DFT-PBEsol gives In2AlP2As [Cm] (at 2 GPa) a wavenumber of the lowest-lying optical phonon at the Brillouin zone centre (negative if imaginary) of 38.90 cm⁻¹.
DFT-r2SCAN predicts that BaTaNbO6 [Cm] has a wavenumber of the lowest-lying optical phonon at the Brillouin zone centre (negative if imaginary) of 81.20 cm⁻¹, an average electronic part of the relative permittivity of 3.775 and a static refractive index n(0) averaged over directions of 1.943.
DFT-PBEsol predicts that CsCaIrH6 [F-43m] has a wavenumber of the lowest-lying optical phonon at the Brillouin zone centre (negative if imaginary) of 39.67 cm⁻¹, an average electronic part of the relative permittivity of 3.916, a static refractive index n(0) averaged over directions of 1.979 and a birefringence Δn (n_e − n_o) of 0.000.
DFT-PBEsol predicts that PdSn2 [Fm-3m] (+3% [001] uniaxial strain) has a wavenumber of the lowest-lying optical phonon at the Brillouin zone centre (negative if imaginary) of 117.2 cm⁻¹.
HISS gives SrZnSO5 [C2/c] a wavenumber of the lowest-lying optical phonon at the Brillouin zone centre (negative if imaginary) of -234.0 cm⁻¹.
HISS gives Au3Li [P4/mmm] a wavenumber of the lowest-lying optical phonon at the Brillouin zone centre (negative if imaginary) of 48.76 cm⁻¹.
DFT-HSE06 predicts that disilver trioxide (Ag2O3) [Fdd2] (+1.5% [001] uniaxial strain) has a wavenumber of the lowest-lying optical phonon at the Brillouin zone centre (negative if imaginary) of 116.3 cm⁻¹.
DFT-HSE06 predicts that Ti2ZnSi [P4/mmm] has a wavenumber of the lowest-lying optical phonon at the Brillouin zone centre (negative if imaginary) of 132.2 cm⁻¹.
DFT-PBEsol gives Ba2LaNbO6 [C2/m] (+2% [010] uniaxial strain) a wavenumber of the lowest-lying optical phonon at the Brillouin zone centre (negative if imaginary) of 45.53 cm⁻¹, an average electronic part of the relative permittivity of 4.927 and a static refractive index n(0) averaged over directions of 2.220.
SevenNet-l3i5 (machine-learned potential) gives Zr4NiPd [P4/mmm] a wavenumber of the lowest-lying optical phonon at the Brillouin zone centre (negative if imaginary) of 57.01 cm⁻¹.
PET-MAD-S 1.6+D3(BJ) (machine-learned potential) gives ordered Hg0.25Zn0.75S0.75Te0.25 [R3m] (+0.8% [1-100] uniaxial strain) a wavenumber of the lowest-lying optical phonon at the Brillouin zone centre (negative if imaginary) of 16.49 cm⁻¹.
DFT-PBEsol gives La2Al3C [Imm2] a wavenumber of the lowest-lying optical phonon at the Brillouin zone centre (negative if imaginary) of -104.7 cm⁻¹.